According to LAK ΔSCF on r2SCAN geometries, an O atom (neighbours Zn at 2.02 Å (which has 4 O), In at 2.20 Å (6 O), In at 2.23 Å (5 O), In at 2.31 Å (6 O); 2.59 Å from the defect) at an O vacancy holding one H (charge -1; as H on metal; the missing O was bonded to 2 In and 2 Zn; nearest metals In at 2.0 Å, Zn at 2.0 Å, In at 2.5 Å, Zn at 2.8 Å and Ga at 3.6 Å) in amorphous InGaZnO4 (remark: not checked against measurements; a learned potential made the glass; it may ionize in a larger cell; metals trap two of the electrons, and in HSE06 such forms are almost never as stable as charge +1; without the cell's charged background, about 0.2 eV higher per unit of positive charge) has an O 1s chemical shift in binding energy, referenced to the average of all O sites in the defect-free film of -0.24 eV.